DFT results

compound, symmetry, method, result
Sn₃GeTe₄, P3m1, r2SCAN+rVV10, heat of formation -0.14 eV per atom
W₂NbSb, P4₂/mmc, r2SCAN, mass density 14.12 g/cm^3; average nearest-neighbour interatomic distance 2.642 Å; length of lattice vector a 5.158 Å; lattice parameter c 5.149 Å; average W-site bond length (14 nearest neighbors) 2.994 Å